Computed values

compound  space group  system  theory  remark  highest zone-center phonon [cm-1]
BrCa₂Cl₅Li₂  P1  -  r²SCAN  without LO-TO splitting  282
CdMg₃O₄  P4̄m2  -  HSE  without LO-TO splitting  640
CaInGeH  P3m1  -  GGA-PBEsol  without LO-TO splitting  1135
C₄GePb₅  I4̄m2  -  r²SCAN  without LO-TO splitting  510
Cu₂SSeSiTe₂Zn  Cm  -  r²SCAN  without LO-TO splitting  420
Ge₂S₁₀Sn₃  P3̄m1  -0.8% isotropic strain within the (0001) plane  rVV10  without LO-TO splitting  354
CdHg₃Mg₂Sc₆  Cmmm  keeping the Mg₂CdSc₆Zn₃ lattice  GGA-PBEsol  without LO-TO splitting  304
niobium monosulfide  P6̄m2  -1% isotropic strain within the (101̄0) plane  GGA-PBEsol  without LO-TO splitting  384
AcScTeO6  P312  -  GGA-PBEsol  without LO-TO splitting  674
AsBaRu  P4/nmm  +1% isotropic strain within the (001) plane  HSE  without LO-TO splitting  270
B₄Co₂LaRu₂Y  C222  +1.5% [100] uniaxial strain, lateral dimensions fixed  GGA-PBEsol  without LO-TO splitting  716
Ge7C  Amm2  +1.6% biaxial strain in the (001) plane  GGA-PBEsol  without LO-TO splitting  514